First-principles data

formula  symmetry  case  theory  remark  result
amorphous form of InGaZnO4  -  O atom (neighbours Ga at 1.85 Å (which has 4 O), In at 2.08 Å (3 O), In at 2.26 Å (6 O); 3.91 Å from the defect) at an O vacancy holding one H (charge -1; as H on metal; the missing O was bonded to 1 In and 3 Zn; nearest metals Zn at 1.7 Å, Zn at 1.9 Å, Zn at 2.6 Å, In at 3.1 Å and Ga at 3.3 Å)  r²SCAN ΔSCF  not checked against measurements; a learned potential made the glass; metals trap two of the electrons, and in HSE06 such forms are almost never as stable as charge +1; without the cell's charged background, about 0.2 eV higher per unit of positive charge  oxygen 1s core-level binding energy minus its mean value in the film without defects -0.98 eV
Ir  Fm-3m  under a constant hydrostatic pressure of 8 GPa, in tension along [111], other stresses relaxed, stress and strain counted from the hydrostatic state  DFT-r2SCAN  past the first instability in r2SCAN  true stress at 10% elongation 49.0 GPa; true stress at 12.5% elongation 53.7 GPa; true stress at 15% elongation 55.8 GPa; true stress at 17.5% elongation 56.8 GPa; true stress at 20% elongation 56.7 GPa; true stress at 22.5% elongation 55.4 GPa
wurtzite AlN  P63mc  Ge atom occupying a N lattice site, charge +2, spin 3/2, about C3v symmetry  r²SCAN on HSE06 geometries  -  total spin population on the Al atoms 0.63 electrons; total spin population on the Ge atoms 1.38 electrons; total spin population on the N atoms 0.99 electrons
HfO2  -  lattice O atom given an initial recoil energy, monoclinic baddeleyite structure, axes a < b < c, β = 99°, bonded to 4 Hf, 192-atom cell at 0 K, kicked along [0.17 -1 0.28], 30° from pointing at a bonded neighbour, on a line that passes 1.1 Å from the Hf atom 1.9 Å ahead, one trajectory after a recoil of 35.7 eV  HSE06 on r²SCAN geometries  not checked against measurements  maximum potential energy along the trajectory relative to the perfect crystal 24.49 eV